First-principles data

| crystal | theory | surface energy σ [J/m2] |
|---|---|---|
| defect chalcopyrite Al2CdTe4(102) surface | r2SCAN+rVV10 | 0.55 |